Computed values

- Al5NbTi6 (space group P2/m, no. 10): PBEsol electronic density of states near the Fermi level (within about 0.4 eV) 0.837 states/eV per atom
- FePt3Zn2 (space group P4/mmm, no. 123): PBEsol+SOC electronic density of states near the Fermi level (within about 0.2 eV) 0.656 states/eV per atom, largest local magnetic moment (spin contribution) 3.097 μ_B, magnitude of the largest atomic orbital magnetic moment 0.053 μ_B
- C12H16NiO2Se8 (space group P-1, no. 2): HISS computed direct band gap 0.769 eV
- Zr4N2O5 (space group I4cm), +1% biaxial strain in the (110) plane: r²SCAN static k value 28.5